## tetragonal CrGeON [P4/mmm, #123]
r2SCAN meta-GGA results
PDOS(E_F) of chromium 3d orbitals per eV per atom of Cr: 0.46
PDOS(E_F) of germanium 4s orbitals per eV per atom of Ge: 0.22
PDOS(E_F) of germanium 4p orbitals per eV per atom of Ge: 0.12
PDOS(E_F) of oxygen 2p orbitals per eV per atom of O: 0.12
PDOS(E_F) of nitrogen 2p orbitals per eV per atom of N: 0.24

## Mg3Hf2Ni2 [Cmmm]
r2SCAN meta-GGA results
PDOS(E_F) of hafnium 5d orbitals per eV per atom of Hf: 0.63
PDOS(E_F) of nickel 3d orbitals per eV per atom of Ni: 0.22

## tetragonal Sc2MgRh3 [P4/mmm, #123]
r2SCAN meta-GGA results
PDOS(E_F) of scandium 3d orbitals per eV per atom of Sc: 0.28
PDOS(E_F) of rhodium 4d orbitals per eV per atom of Rh: 0.20

## TiAu2Zn6 [C2/m]
r2SCAN meta-GGA results
PDOS(E_F) of titanium 3d orbitals per eV per atom of Ti: 1.40
PDOS(E_F) of gold 5d orbitals per eV per atom of Au: 0.069
PDOS(E_F) of zinc 3d orbitals per eV per atom of Zn: 0.006

## monoclinic Hf2Mn7 [C2, #5]
r2SCAN meta-GGA results
PDOS(E_F) of hafnium 5d orbitals per eV per atom of Hf: 0.89
PDOS(E_F) of manganese 3d orbitals per eV per atom of Mn: 0.61

## cubic La6Mg23Ir [Fm-3m, #225]
r2SCAN meta-GGA results
PDOS(E_F) of lanthanum 5d orbitals per eV per atom of La: 2.16
PDOS(E_F) of lanthanum 4f orbitals per eV per atom of La: 0.14
PDOS(E_F) of iridium 5d orbitals per eV per atom of Ir: 0.25

## cubic SnAs2 [Pa-3, #205]
r²SCAN+rVV10 results
PDOS(E_F) of tin 5s orbitals per eV per atom of Sn: 0.15
PDOS(E_F) of tin 5p orbitals per eV per atom of Sn: 0.055
PDOS(E_F) of arsenic 4s orbitals per eV per atom of As: 0.019
PDOS(E_F) of arsenic 4p orbitals per eV per atom of As: 0.29

## monoclinic CaNi9Si3 [C2/m, #12]
r2SCAN meta-GGA results
PDOS(E_F) of calcium 3d orbitals per eV per atom of Ca: 0.12
PDOS(E_F) of nickel 3d orbitals per eV per atom of Ni: 0.59
PDOS(E_F) of silicon 3p orbitals per eV per atom of Si: 0.26

## Y2MgIr4Si3 [P-4m2]
r2SCAN meta-GGA results
PDOS(E_F) of yttrium 4d orbitals per eV per atom of Y: 0.87
PDOS(E_F) of iridium 5d orbitals per eV per atom of Ir: 0.43
PDOS(E_F) of silicon 3p orbitals per eV per atom of Si: 0.51

## La2Sb [I4/mmm]
r²SCAN+rVV10 results
PDOS(E_F) of lanthanum 5d orbitals per eV per atom of La: 1.10
PDOS(E_F) of lanthanum 4f orbitals per eV per atom of La: 0.096
PDOS(E_F) of antimony 5s orbitals per eV per atom of Sb: 0.008
PDOS(E_F) of antimony 5p orbitals per eV per atom of Sb: 0.083

## monoclinic Ba7Pt5 [C2/m, #12]
r2SCAN meta-GGA results
PDOS(E_F) of barium 5d orbitals per eV per atom of Ba: 0.53
PDOS(E_F) of platinum 5d orbitals per eV per atom of Pt: 0.057

## CoCrTe4 [P2/m]
r²SCAN+rVV10 results
PDOS(E_F) of cobalt 3d orbitals per eV per atom of Co: 0.75
PDOS(E_F) of chromium 3d orbitals per eV per atom of Cr: 0.27
PDOS(E_F) of tellurium 5s orbitals per eV per atom of Te: 0.013
PDOS(E_F) of tellurium 5p orbitals per eV per atom of Te: 0.46

## Ge2AsS2 [C2/m]
r²SCAN+rVV10 results
PDOS(E_F) of germanium 4s orbitals per eV per atom of Ge: 0.098
PDOS(E_F) of germanium 4p orbitals per eV per atom of Ge: 0.096
PDOS(E_F) of arsenic 4s orbitals per eV per atom of As: 0.006
PDOS(E_F) of arsenic 4p orbitals per eV per atom of As: 0.079
PDOS(E_F) of sulfur 3p orbitals per eV per atom of S: 0.19

## Mo2Al [P-3m1]
r2SCAN meta-GGA results
PDOS(E_F) of molybdenum 4d orbitals per eV per atom of Mo: 0.58
PDOS(E_F) of aluminum 3p orbitals per eV per atom of Al: 0.15

## orthorhombic ordered CeGa0.5Al2.5 [Amm2, #38]
r2SCAN meta-GGA results
PDOS(E_F) of cerium 5d orbitals per eV per atom of Ce: 0.47
PDOS(E_F) of cerium 4f orbitals per eV per atom of Ce: 1.52
PDOS(E_F) of gallium 4s orbitals per eV per atom of Ga: 0.024
PDOS(E_F) of gallium 4p orbitals per eV per atom of Ga: 0.18
PDOS(E_F) of aluminum 3p orbitals per eV per atom of Al: 0.21

## monoclinic RbFeCrS3 [P2_1/m, #11]
r2SCAN meta-GGA results
PDOS(E_F) of iron 3d orbitals per eV per atom of Fe: 0.53
PDOS(E_F) of chromium 3d orbitals per eV per atom of Cr: 0.042
PDOS(E_F) of sulfur 3p orbitals per eV per atom of S: 0.044

## orthorhombic CoAs [Pnma, #62]
r2SCAN meta-GGA results
PDOS(E_F) of cobalt 3d orbitals per eV per atom of Co: 0.47
PDOS(E_F) of arsenic 4s orbitals per eV per atom of As: 0.038
PDOS(E_F) of arsenic 4p orbitals per eV per atom of As: 0.17

## rhombohedral Sc3Hf3TiN8 [R-3m, #166]
r2SCAN meta-GGA results
PDOS(E_F) of scandium 3d orbitals per eV per atom of Sc: 0.22
PDOS(E_F) of hafnium 5d orbitals per eV per atom of Hf: 0.21
PDOS(E_F) of titanium 3d orbitals per eV per atom of Ti: 0.096
PDOS(E_F) of nitrogen 2p orbitals per eV per atom of N: 0.037

## tetragonal Ca2AgAu4Sn3 [P-4m2, #115]
r2SCAN meta-GGA results
PDOS(E_F) of calcium 3d orbitals per eV per atom of Ca: 0.34
PDOS(E_F) of silver 4d orbitals per eV per atom of Ag: 0.059
PDOS(E_F) of gold 5d orbitals per eV per atom of Au: 0.10
PDOS(E_F) of tin 5s orbitals per eV per atom of Sn: 0.049
PDOS(E_F) of tin 5p orbitals per eV per atom of Sn: 0.58

## tetragonal Ba2Zn4InSn3 [P-4m2, #115]
r2SCAN meta-GGA results
PDOS(E_F) of barium 5d orbitals per eV per atom of Ba: 0.29
PDOS(E_F) of zinc 3d orbitals per eV per atom of Zn: 0.009
PDOS(E_F) of indium 5s orbitals per eV per atom of In: 0.083
PDOS(E_F) of indium 5p orbitals per eV per atom of In: 0.40
PDOS(E_F) of tin 5s orbitals per eV per atom of Sn: 0.026
PDOS(E_F) of tin 5p orbitals per eV per atom of Sn: 0.36

## orthorhombic LuRuGe [Pnma, #62]
r2SCAN meta-GGA results
PDOS(E_F) of lutetium 5d orbitals per eV per atom of Lu: 0.71
PDOS(E_F) of lutetium 4f orbitals per eV per atom of Lu: 0.006
PDOS(E_F) of ruthenium 4d orbitals per eV per atom of Ru: 0.96
PDOS(E_F) of germanium 4s orbitals per eV per atom of Ge: 0.027
PDOS(E_F) of germanium 4p orbitals per eV per atom of Ge: 0.48

## SrAg2Zn [Cmcm]
r2SCAN meta-GGA results
PDOS(E_F) of strontium 4d orbitals per eV per atom of Sr: 0.49
PDOS(E_F) of silver 4d orbitals per eV per atom of Ag: 0.028
PDOS(E_F) of zinc 3d orbitals per eV per atom of Zn: 0.004

## orthorhombic YPt3Al5 [Pnma, #62]
r2SCAN meta-GGA results
PDOS(E_F) of yttrium 4d orbitals per eV per atom of Y: 0.57
PDOS(E_F) of platinum 5d orbitals per eV per atom of Pt: 0.15
PDOS(E_F) of aluminum 3p orbitals per eV per atom of Al: 0.26

## monoclinic Y2RhCu [P2_1/m, #11]
r2SCAN meta-GGA results
PDOS(E_F) of yttrium 4d orbitals per eV per atom of Y: 0.96
PDOS(E_F) of rhodium 4d orbitals per eV per atom of Rh: 0.31
PDOS(E_F) of copper 3d orbitals per eV per atom of Cu: 0.076

## orthorhombic ScTi5Rh6 [Cmmm, #65]
r2SCAN meta-GGA results
PDOS(E_F) of scandium 3d orbitals per eV per atom of Sc: 0.38
PDOS(E_F) of titanium 3d orbitals per eV per atom of Ti: 0.84
PDOS(E_F) of rhodium 4d orbitals per eV per atom of Rh: 0.36

## orthorhombic NbVNi [Imma, #74]
r2SCAN meta-GGA results
PDOS(E_F) of niobium 4d orbitals per eV per atom of Nb: 1.09
PDOS(E_F) of vanadium 3d orbitals per eV per atom of V: 1.28
PDOS(E_F) of nickel 3d orbitals per eV per atom of Ni: 0.70

## orthorhombic Fe2Ir [Cmcm, #63]
r2SCAN meta-GGA results
PDOS(E_F) of iron 3d orbitals per eV per atom of Fe: 0.39
PDOS(E_F) of iridium 5d orbitals per eV per atom of Ir: 0.25

## tetragonal Nb5Pt4Cu [P4/mmm, #123]
r2SCAN meta-GGA results
PDOS(E_F) of niobium 4d orbitals per eV per atom of Nb: 0.78
PDOS(E_F) of platinum 5d orbitals per eV per atom of Pt: 0.30
PDOS(E_F) of copper 3d orbitals per eV per atom of Cu: 0.19

## tetragonal Co5ZnAl4 [P4/mmm, #123]
r2SCAN meta-GGA results
PDOS(E_F) of cobalt 3d orbitals per eV per atom of Co: 0.38
PDOS(E_F) of zinc 3d orbitals per eV per atom of Zn: 0.023
PDOS(E_F) of aluminum 3p orbitals per eV per atom of Al: 0.086

## monoclinic InSn2 [C2/m, #12]
r2SCAN meta-GGA results
PDOS(E_F) of indium 5s orbitals per eV per atom of In: 0.13
PDOS(E_F) of indium 5p orbitals per eV per atom of In: 0.29
PDOS(E_F) of tin 5s orbitals per eV per atom of Sn: 0.082
PDOS(E_F) of tin 5p orbitals per eV per atom of Sn: 0.43

## Hf2TiTe4 [C2/m]
r²SCAN+rVV10 results
PDOS(E_F) of hafnium 5d orbitals per eV per atom of Hf: 0.91
PDOS(E_F) of titanium 3d orbitals per eV per atom of Ti: 1.33
PDOS(E_F) of tellurium 5s orbitals per eV per atom of Te: 0.004
PDOS(E_F) of tellurium 5p orbitals per eV per atom of Te: 0.11

## orthorhombic Sc2AgSi3 [Fmmm, #69]
r2SCAN meta-GGA results
PDOS(E_F) of scandium 3d orbitals per eV per atom of Sc: 0.63
PDOS(E_F) of silver 4d orbitals per eV per atom of Ag: 0.044
PDOS(E_F) of silicon 3p orbitals per eV per atom of Si: 0.096